orthorhombic Sr3In2P4 [Pnnm] was studied in r²SCAN, where its calculated minimum direct band gap equals 0.99 eV. Within r²SCAN, orthorhombic BaTm2O4 [Cmcm] is found to have a bulk elastic modulus of 133 GPa. Within r²SCAN, a (310)-oriented cubic Sc3NbO surface [Pm-3m] is found to have a work function of 3.16 eV. tetragonal Li2Cu7Ga3 [I4/mmm] was studied in linear response in PBEsol, where its λ equals 0.37. Within r²SCAN, tetragonal Cu2ZnSnS4 [I-4] is found to have a κ_L along a at room temperature (BTE, r2SCAN) of 9.33 W m-1 K-1, a κ_lat,b (300 K, BTE, r2SCAN) of 9.33 W m-1 K-1, a lattice thermal conductivity along [001] at room temperature obtained by solving the BTE with r2SCAN force constants of 9.62 W m-1 K-1, a r2SCAN BTE mean free path Λ_50 at 50% thermal conductivity accumulation at room temperature of 206.5 nm, an isotropic average of the lattice thermal conductivity tensor at room temperature without isotopic disorder (phonon Boltzmann equation, r2SCAN meta-GGA) of 9.52 W m-1 K-1 and a four-phonon scattering fraction for heat-carrying modes at room temperature from the Boltzmann transport equation with r2SCAN of 17.0 %. When it is measured, the thermal conductivity is 4.72 W/(m K) (300 K). Within r2SCAN+rVV10, a (100)-oriented monoclinic NbI3Cl surface [C2/m] is found to have a surface energy γ of 0.14 J/m2. Within HSE, tetragonal Y2Sc2Ga2O [I4/mmm] is found to have a net spin moment of 0.00 μ_B/atom. Within r²SCAN, a (201)-oriented tetragonal Nb3B2 surface [P4/mbm] is found to have a surface energy γ of 2.95 J/m2.